Calculated properties

* GaN, As–Fe complex (As_{N}–Fe_{Ga}), charge +2, spin 5/2, about Cs symmetry, nucleus: Ga with 4 N at 1.93 to 1.96 Å, 3.29 Å from the atom with the most spin, mean of 2 alike: DD-PBE0 on HSE06 geometries (remark: a state with opposed spins is lower; not HSE06's ground state) quadrupole coupling eQVzz/h of ⁶⁹Ga -8.44 MHz, net spin on the atom (in its Voronoi cell) 0.010 electrons
* β-Ga2O3, Ge–Mg complex (Ge_{Ga}–Mg_{Ga}), charge +1, spin 1/2, on the Ga site with 4 O at a mean 1.84 Å and the Ga site with 6 O at a mean 2.00 Å, about C1 symmetry, nucleus: Ga with 4 O at 1.82 to 1.90 Å, 1.9 Å from the atom with the most spin, the higher in isotropic coupling's size of 2 such: r2SCAN on HSE06 geometries quadrupole coupling eQVzz/h of ⁶⁹Ga 26.7 MHz, net spin on the atom (in its Voronoi cell) -0.005 electrons